a (110)-oriented B2 ZnTi surface (8.8 Å thick layer) was studied in PBE, where its work function equals 4.57 eV.